{"formula": "amorphous InGaZnO4 of low density (5.24 g/cm³)", "case": "Zn atom (bonded to 4 O at 1.87 to 2.13 Å), defect-free, quenched sample 7", "xc": "r2SCAN with semicore states", "remark": "such values missed their lab check; a learned potential made the glass; the sign means little, as η is near 1", "quadrupole coupling C_Q of ⁶⁷Zn [MHz]": 29.1}